First-principles data

Q: What does rev-vdW-DF2 on r2SCAN+rVV10 geometries give for the reaction Si-O + H2 → Si-H + H-O of one molecule with one Si-O bond in organosilicate glass (SiCOH) with two methyl groups to three Si (modelled as Si27C18O45H54) (at one 1.61 Å bond picked as typical, with the attacked Si bonded to 4 O, and the leaving O to 2 Si at an angle of 145° to the bond) (remark: not checked against measurements; the glass is a bond-switching model)?
A: The reactant complex energy with respect to the isolated molecule and the empty glass is -0.11 eV.

Q: What does r2SCAN+rVV10 give for the reaction Si-H + NH3 → Si-NH2 + H2 of one molecule with one Si-H bond in a-SiC:H (42 at.% H, Si$_{40}$C$_{44}$H$_{60}$) (one representative scissile bond of 1.49 Å, first coordination shells: 2 H and 2 C around the attacked Si, 1 Si around the leaving H) (remark: not checked against measurements; the glass is a bond-switching model)?
A: The reactant complex energy with respect to the isolated molecule and the empty glass is -0.09 eV.

Q: What does rev-vdW-DF2 on r2SCAN+rVV10 geometries give for the reaction Si-F + HF → Si-F + HF of one molecule with one Si-F bond in fluorinated silicate glass (SiOF) containing 7 at.% F (Si$_{36}$F$_{8}$O$_{68}$ cell) (at one 1.58 Å bond picked for a low transition state, with the attacked Si bonded to F at 1.58, O at 1.60, O at 1.61 and O at 1.61 Å, and the leaving F to Si at 1.58 Å, the 1st of 2 such) (remark: not checked against measurements; the glass is a bond-switching model)?
A: The reactant complex energy with respect to the isolated molecule and the empty glass is -0.33 eV.

Q: What does r2SCAN on r2SCAN+rVV10 geometries give for the reaction Si-H + H2O → Si-OH + H2 of one molecule with one Si-H bond in amorphous SiN:H network in which H makes up 20% of the atoms (Si$_{44}$N$_{62}$H$_{26}$ cell) (attack at Si bearing 1 H and 3 N, leaving H attached to 1 Si, at one 1.48 Å bond selected for a low-energy product) (remark: not checked against measurements; the glass is a bond-switching model)?
A: The reactant complex energy with respect to the isolated molecule and the empty glass is -0.50 eV.